First-principles data

| Crystal | Space group | Method | Enthalpy of formation [eV atom⁻¹] |
|---|---|---|---|
| Ga₂InPt₈Ti₂Zn₃ | I4/mmm, no. 139 | PBEsol | -0.64 |